Simulation summary

TiTaSi<sub>4</sub> [No. 5], point defect W<sub>Ti</sub>, 1 in every 5 substituted by r²SCAN => cell length a 3.525 Å, unit cell dimension b 13.85 Å, c lattice constant 3.564 Å, avg. dopant–NN distance (10 neighbors) 2.656 Å, ΔV<sub>atom</sub>/V<sub>atom</sub> 0.268 %
HfTe<sub>2</sub> [No. 164], freestanding sheet, 5 layers thick by rev-vdW-DF2 => work function 4.95 eV
K<sub>3</sub>NbO<sub>8</sub> [No. 121], neutral point defect Vac<sub>O</sub> (3-fold site), 24-site supercell by HSEsol => calculated widest gap in the density of states around E<sub>F</sub> 4.411 eV, calculated energy gap between occupied and unoccupied states 4.411 eV
InBP<sub>2</sub>(11-20) surface [No. 160], 3.6 Å slab by PBE+D3(BJ) (remark: doubtful: it includes the strain energy of another functional's geometry) => surface energy 0.38 J/m²